First-principles data

* surface reaction Ti(NH3)F3_ads → TiF3_ads + NH3_ads at the N/Ti-terminated (100) surface of TiN: rev-vdW-DF2 length of the breaking Ti-N bond in the transition state 3.90 Å, magnitude of the imaginary vibrational wavenumber at the saddle point, slab kept rigid 154 cm^-1, Q_ads^TS (Bader, net) -0.44 e, ZPVE correction to the forward barrier height -0.05 eV